Calculated properties

* initially unpassivated gold (100) surface with fluorine adsorbed to an areal density of 5.9 atoms/nm², surface area of 1.34 nm² per cell: r2SCAN+rVV10 (remark: from a provisional projection) mean ICOHP of the intact back bonds to Au before the modification (surface Au bonded to 1 F of the added atoms) -0.71 eV, mean ICOHP of the intact back bonds to Au after the modification (surface Au bonded to 1 F of the added atoms) -0.67 eV